Q: What does LAK on r2SCAN geometries give for an In atom (bonded to 5 O; to 6 O without the defect; 2.43 Å from the defect) at an O vacancy (charge +2; the missing O was bonded to 2 In and 1 Zn; nearest metals Zn at 2.1 Å, In at 2.2 Å, In at 2.4 Å, Ga at 3.1 Å and Ga at 3.4 Å) in non-crystalline InGaZnO4 (remark: such values missed their lab check, which had only other elements; a learned potential made the glass)?
A: The ¹¹⁵In nuclear quadrupole coupling constant (C_Q) is 218 MHz.